Computed values

| Compound | Symmetry | Method | Bulk modulus [GPa] |
|---|---|---|---|
| monoclinic AlPSe₃ | C2/m | r2SCAN+D3(BJ) | 22 |
| rhombohedral NiAuCd₂ | R3m | DFT (PBEsol) | 105 |
| rhombohedral Pb₄SnSe₂Te₃ | R3m | MACE-MPA-0 (machine-learned potential) | 40 |
| InGa4Sb5 | I-4m2 | SevenNet-l3i5 (machine-learned potential) | 26 |